Q: What does r²SCAN give for AgScGeS3 [No. 63]?
A: The energy above hull is 94 meV/atom, the cohesive energy is 4.25 eV/atom and the density is 4.22 g/cm³.